{"formula": "bare ruthenium(0001)", "case": "RuO4 adsorbed on a full inhibitor layer of trimethylamine (bound by NMe3 → C3H8N* + ½ H2; 3.2 per nm²), 1.57 nm² cell, gas at 10 Pa", "xc": "transition-state theory on rev-vdW-DF2//r²SCAN+rVV10", "remark": "not checked against measurements; with estimated vibrations", "log10 of the equilibrium fractional coverage by the intact molecule at 250 °C, ignoring reactions": 0.0}
{"formula": "OH-terminated amorphous Al2O3 (7.2 OH nm⁻²)", "case": "MoO2Cl2 adsorbed on a full inhibitor layer of benzenethiol (bound by PhSH + OH* → C6H5S* + H2O; 2.7 per nm²), less one molecule per cell,, 1.11 nm² cell, gas at 10 Pa", "xc": "transition-state theory on optB88-vdW//r²SCAN+rVV10", "remark": "not checked against measurements; one patch of a glass that a learned potential made; the slab has a lower form; with estimated vibrations", "log10 of the equilibrium fractional coverage by the intact molecule at 400 °C, ignoring reactions": -3.5}
{"formula": "clean TiN (100) facet", "case": "H2O adsorbed on a full inhibitor layer of acetic acid (bound by AcOH → C2H3O2* + ½ H2; 5.6 per nm²), 1.78 nm² cell, gas at 10 Pa", "xc": "transition-state theory on r²SCAN+rVV10", "remark": "this method missed its lab check on layers' densities and losses", "log10 of the equilibrium fractional coverage by the intact molecule at 250 °C, ignoring reactions": -4.9}
{"formula": "bare W(110)", "case": "(cyclopentadienyl)tris(dimethylamido)hafnium adsorbed on a full inhibitor layer of ethanethiol (bound by EtSH → C2H5S* + ½ H2; 6.1 per nm²), less one molecule per cell,, 1.48 nm² cell, gas at 10 Pa", "xc": "transition-state theory on rev-vdW-DF2//r²SCAN+rVV10", "remark": "not checked against measurements; with estimated vibrations", "log10 of the equilibrium fractional coverage by the intact molecule at 250 °C, ignoring reactions": -12.9}
{"formula": "bare copper(111)", "case": "dicarbonyl(cyclopentadienyl)(ethyl)ruthenium adsorbed, 0.88 nm² cell, gas at 10 Pa", "xc": "transition-state theory on r²SCAN+rVV10", "log10 of the equilibrium fractional coverage by the intact molecule at 250 °C, ignoring reactions": -5.5}
{"formula": "a-Si3N4 with 4.3 NH2/nm² and 4.3 NH/nm²", "case": "Mo(CO)6 adsorbed on a full inhibitor layer of hexafluoroacetylacetone (enol) (bound by Hhfac + NH2* → C5HO2F6* + NH3; 1.7 per nm²), 1.16 nm² cell, gas at 10 Pa", "xc": "transition-state theory on ωB97M-V//r²SCAN+rVV10", "remark": "not checked against measurements; one patch of a glass that a learned potential made; the slab has a lower form; with estimated vibrations", "log10 of the equilibrium fractional coverage by the intact molecule at 250 °C, ignoring reactions": -8.6}
{"formula": "OH-terminated amorphous HfO2 (6.7 OH nm⁻²)", "case": "HfCl4 adsorbed on a full inhibitor layer of aniline (bound by aniline + OH* → C6H6N* + H2O; 4.2 per nm²), 1.19 nm² cell, gas at 10 Pa", "xc": "transition-state theory on optB88-vdW//r²SCAN+rVV10", "remark": "not checked against measurements; one patch of a glass that a learned potential made; with estimated vibrations", "log10 of the equilibrium fractional coverage by the intact molecule at 250 °C, ignoring reactions": -8.5}
{"formula": "methylated amorphous SiO2 (a model of SiOCH), with 2.8 Si-CH3 and 1.4 OH per nm²", "case": "trihydrido(trimethylamine)aluminium adsorbed, 1.45 nm² cell, gas at 10 Pa", "xc": "transition-state theory on ωB97M-V//r²SCAN+rVV10", "remark": "not checked against measurements; one patch of a glass that a learned potential made; the slab may have a lower form", "log10 of the equilibrium fractional coverage by the intact molecule at 250 °C, ignoring reactions": -5.5}
{"formula": "Mo(110), with half a layer of O in threefold hollows (2×1)", "case": "aniline adsorbed, 1.12 nm² cell, gas at 10 Pa", "xc": "transition-state theory on rev-vdW-DF2//r²SCAN+rVV10", "remark": "not checked against measurements", "log10 of the equilibrium fractional coverage by the intact molecule at 250 °C, ignoring reactions": -3.0}
{"formula": "amorphous Ta2O5 with 4.7 OH per nm²", "case": "dimethylbis(methylcyclopentadienyl)hafnium adsorbed, 1.27 nm² cell, gas at 10 Pa", "xc": "transition-state theory on rev-vdW-DF2//r²SCAN+rVV10", "remark": "not checked against measurements; one patch of a glass that a learned potential made; the slab has a lower form", "log10 of the equilibrium fractional coverage by the intact molecule at 250 °C, ignoring reactions": -3.9}
{"formula": "Cu native-oxide surrogate, Cu2O(100) with 5.6 bridging OH per square nanometer", "case": "tricarbonyl(trimethylenemethane)ruthenium adsorbed on a full inhibitor layer of acetylacetone (enol) (bound by Hacac + OH* → C5H7O2* + H2O; 2.8 per nm²), 1.43 nm² cell, gas at 10 Pa", "xc": "transition-state theory on HSE06-D3(BJ)//r²SCAN+rVV10", "remark": "not checked against measurements; with estimated vibrations", "log10 of the equilibrium fractional coverage by the intact molecule at 250 °C, ignoring reactions": -10.2}
{"formula": "Mo native oxide, modeled as a-MoO3 with 4.1 OH/nm²", "case": "H2O adsorbed on a full inhibitor layer of aniline (bound by aniline + OH* → C6H6N* + H2O; 2.7 per nm²), 1.46 nm² cell, gas at 10 Pa", "xc": "transition-state theory on r²SCAN+rVV10", "remark": "this method missed its lab check on layers' densities and losses; one patch of a glass that a learned potential made", "log10 of the equilibrium fractional coverage by the intact molecule at 250 °C, ignoring reactions": -6.7}
{"formula": "hydroxylated m-ZrO2(-111) with 4.5 bridging OH/nm²", "case": "tricarbonyl(trimethylenemethane)ruthenium adsorbed on a full inhibitor layer of (dimethylamino)trimethylsilane (bound by SiMe3(NMe2) + H* → SiC3H9* + C2H7N; 3.0 per nm²), less one molecule per cell,, 1.33 nm² cell, gas at 10 Pa", "xc": "transition-state theory on HSE06-D3(BJ)//r²SCAN+rVV10", "remark": "not checked against measurements; with estimated vibrations", "log10 of the equilibrium fractional coverage by the intact molecule at 250 °C, ignoring reactions": -5.1}